| Crystal | Case | Theory | Remark | 0 K dissociation energy [eV] |
|---|---|---|---|---|
| gas-phase dissociation AlMe2(nBu)⁻ → AlMe2⁻ + nBu | - | ωB97M-V//ωB97X-D3(BJ) | not checked against measurements; the ion is at best metastable | 2.38 |
| gas-phase dissociation Ge(hmds)⁺ → Ge + hmds⁺ (rearranged) | hmds: bis(trimethylsilyl)amido | ωB97M-V//ωB97X-D3(BJ) | not checked against measurements; an atom's spin-orbit lowering may be too small | 3.67 |
| Ni(CO)3⁺ formation via neutral loss of NH3 from Ni(CO)3(NH3)⁺ in the gas phase | - | ωB97M-V//ωB97X-D3(BJ) | not checked against measurements; far from the other functionals; the double hybrid and the other functionals disagree | 1.44 |
| gas-phase dissociation HfMe(NMe2)⁻ → HfMe + NMe2⁻ | - | ωB97M-V//ωB97X-D3(BJ) | not checked against measurements; more diffuse functions might bind the anion more | 3.56 |
| gas-phase dissociation NbO(OMe)2⁻ → Nb(OMe)2 + O⁻ | - | ωB97M-V//ωB97X-D3(BJ) | not checked against measurements | 6.54 |
| the gas-phase dissociation Zr(NMe2)2(OH)2⁺ → Zr(NMe2)2(OH)⁺ + OH | - | ωB97M-V//ωB97X-D3(BJ) | not checked against measurements | 3.88 |
| the gas-phase dissociation IrCp(CO)(py)⁻ → Ir(CO)(py)⁻ + Cp | py: pyridine | ωB97M-V//ωB97X-D3(BJ) | not checked against measurements; a ground state's spin is unsure; spin-contaminated | 2.75 |
| MnCl⁺ formation via neutral loss of CO from MnCl(CO)⁺ in the gas phase | - | ωB97M-V//ωB97X-D3(BJ) | not checked against measurements | 1.23 |
| gas-phase dissociation Ir(acac)(C2H4)⁺ → Ir(C2H4)⁺ + acac | acac: acetylacetonato | ωB97M-V//ωB97X-D3(BJ) | not checked against measurements | 4.32 |
| gas-phase bond cleavage in RhBr3⁻ yielding RhBr2 + Br⁻ | - | ωB97M-V//ωB97X-D3(BJ) | not checked against measurements; a ground state's spin is unsure | 2.53 |
| gas-phase dissociation HfF4(OMe2)⁺ (in loosely held pieces) → HfF4 + Me2O⁺ | - | ωB97M-V//ωB97X-D3(BJ) | not checked against measurements | 0.26 |
| gas-phase dissociation SiF3(OPh)⁻ → SiF2(OPh) + F⁻ | - | ωB97M-V//ωB97X-D3(BJ) | not checked against measurements; the ion is at best metastable | 3.34 |
| the gas-phase dissociation SiCpH⁻ (rearranged) → SiCp⁻ (rearranged) + H | - | ωB97M-V//ωB97X-D3(BJ) | not checked against measurements; a ground state's spin is unsure | 2.89 |
| dissociation of AlBrI⁻ into AlBr⁻ and I in the gas phase | - | ωB97M-V//ωB97X-D3(BJ) | not checked against measurements | 3.91 |
| the gas-phase dissociation SiMe2(SiMe3)⁺ → SiMe2⁺ + SiMe3 | - | ωB97M-V//ωB97X-D3(BJ) | not checked against measurements | 4.07 |
| gas-phase dissociation Ti(C5Me5)(OMe)2⁻ → Ti(OMe)2 + C5Me5⁻ | - | ωB97M-V//ωB97X-D3(BJ) | not checked against measurements; a ground state's spin is unsure; more diffuse functions might bind the anion more; the ion is at best metastable | 2.58 |
| the gas-phase dissociation SiHClI⁺ → SiHI⁺ + Cl | - | ωB97M-V//ωB97X-D3(BJ) | not checked against measurements | 4.54 |
| reaction GaCl2(PH3)⁺(g) → GaCl(PH3)(g) + Cl⁺(g) | - | ωB97M-V//ωB97X-D3(BJ) | not checked against measurements | 8.52 |
| gas-phase dissociation C2F5Cl⁻ (much stretched) → CF2Cl + CF3⁻ | parent molecule: chloropentafluoroethane | ωB97M-V//ωB97X-D3(BJ) | not checked against measurements | 2.79 |
| SnCl⁺ formation via neutral loss of OH from SnCl(OH)⁺ in the gas phase | - | ωB97M-V//ωB97X-D3(BJ) | not checked against measurements | 1.36 |
| gas-phase dissociation BCl2(OiPr)⁺ → BCl2 + OiPr⁺ (rearranged) | - | ωB97M-V//ωB97X-D3(BJ) | not checked against measurements | 1.15 |
| gas-phase dissociation TaCl4(NEt2)⁺ → TaCl4⁺ + NEt2 | - | ωB97M-V//ωB97X-D3(BJ) | not checked against measurements; the ion is at best metastable | 2.09 |
| gas-phase bond cleavage in TiF(OH)2⁻ yielding Ti(OH)2 + F⁻ | - | ωB97M-V//ωB97X-D3(BJ) | not checked against measurements | 3.41 |
| gas-phase dissociation TeH(NEtMe)⁻ (in loosely held pieces) → Te(NEtMe)⁻ + H | - | ωB97M-V//ωB97X-D3(BJ) | not checked against measurements | 1.57 |
| gas-phase cleavage of the parent ion TaO2Br⁺ into the fragment ion TaOBr⁺ and atomic O | - | ωB97M-V//ωB97X-D3(BJ) | not checked against measurements | 4.34 |
| reaction CHClI2⁺(g, rearranged) → CHI2⁺(g) + Cl(g) | - | ωB97M-V//ωB97X-D3(BJ) | not checked against measurements | 1.78 |
| breakup of free AgCl(N2)⁺ into the N2⁺ fragment ion and its neutral partner AgCl | - | ωB97M-V//ωB97X-D3(BJ) | not checked against measurements | 6.71 |
| gas-phase dissociation SiH3(Me-amd)⁻ → SiH2(Me-amd) + H⁻ | Me-amd: N,N'-dimethylacetamidinato | ωB97M-V//ωB97X-D3(BJ) | not checked against measurements; the ion is at best metastable; a dipole-bound anion wouldn't show in this basis | 2.40 |
| gas-phase dissociation PH(OMe)⁺ → PH + OCH3⁺ (rearranged) | - | ωB97M-V//ωB97X-D3(BJ) | not checked against measurements | 2.78 |
| breakup of free RhCl(NH2)⁺ into the NH2⁺ fragment ion and its neutral partner RhCl | - | ωB97M-V//ωB97X-D3(BJ) | not checked against measurements | 4.68 |
| gas-phase cleavage of the parent ion SiHFBr2⁺ into the fragment ion SiFBr2⁺ and atomic H | - | ωB97M-V//ωB97X-D3(BJ) | not checked against measurements | 1.17 |
| formation of rearranged Zr(SiH3)Cl2⁺ from Zr(SiH3)Cl3⁺ by Cl-atom loss in the gas phase | - | ωB97M-V//ωB97X-D3(BJ) | not checked against measurements | 3.22 |